Calculated properties

Crystal	Symmetry	Theory	Remark	Formation enthalpy [eV per atom]
ilmenite-type CoVO3	R-3, no. 148	SCAN+rVV10	doubtful: it includes the strain energy of another functional's geometry	-2.10
BaAu2Ga	R-3m, no. 166	DFT (r2SCAN)	-	-0.61
CuAgSn	P4/nmm, no. 129	hybrid DFT (HSE06)	doubtful: it includes the strain energy of another functional's geometry	0.14
Li2HfP2	P-3m1, no. 164	BEEF-vdW	-	-0.95
Y6Zn2AlIn3	I4mm	PET-MAD-S 1.6 (machine-learned potential)	-	-0.53
NbVW	P-3m1, no. 164	RPA@r²SCAN	-	-0.01
TaWS3Se	P3m1, no. 156	DFT (LDA)	-	-0.99
Al4PAs2Sb	P-4m2, no. 115	DFT (r2SCAN)	-	-0.53
Sr2PtZnN	P4/mmm, no. 123	MACE-MPA-0 (machine-learned potential)	-	-0.46
InSeS	P2_1/c, no. 14	PET-MAD-S 1.6 (machine-learned potential)	-	-0.54
Cs2MgPbSe4	I-42m, no. 121	SevenNet-l3i5 (machine-learned potential)	-	-0.87
MgCd2S2Se	Imm2	DFT (r2SCAN)	-	-1.04
VCdBr4	C2/m, no. 12	HSE06+D3(BJ)	-	-1.41
MgNiP	P63/mmc	MS-B86bl	-	-0.50
LaLu3Se4F4	Imm2, no. 44	rev-vdW-DF2	doubtful: it includes the strain energy of another functional's geometry	-2.83
TmAgSe2	P-421m	DFT-PBEsol	-	-1.08
KInH2F4	I422	vdW-DF2	-	-2.19
RhCu2Ag2	C2/m	MACE-MPA-0 (machine-learned potential)	-	0.16
TaTiCrRu	P4mm, no. 99	BEEF-vdW	-	-0.35
Si6C3Sn2Ge	Fmm2	DFT (r2SCAN)	-	0.38
Li2GeO3	Cc, no. 9	optB88-vdW	-	-2.08
BaCaSiS4	P2_1/m, no. 11	AM05	doubtful: it includes the strain energy of another functional's geometry	-1.56
Ir3Zn	Pmmm, no. 47	SevenNet-0 (machine-learned potential)	-	-0.04
CsNaO2Cl	Cm	WC	doubtful: it includes the strain energy of another functional's geometry	-1.17
In3Al2P4As	Imm2, no. 44	DFT-PBEsol	-	-0.33
TaNbCN	Imm2, no. 44	rMS-RPBEl	-	-0.60
Ba3La4Se9	R3	r²SCAN+D3(BJ)-ATM	doubtful: it includes the strain energy of another functional's geometry	-2.28
Na2SrSiO4	I-42m	DFT-PBEsol	-	-2.49
V6CN2	P312, no. 149	r²SCAN+SOC	-	-0.95
Zr3S4Se2	P3m1, no. 156	DFT (LDA)	doubtful: it includes the strain energy of another functional's geometry	-1.57
Gd2MnCo2	Immm, no. 71	DFT (r2SCAN)	-	-0.08
VZrCrRu	P4mm, no. 99	DFT-PBEsol	-	-0.15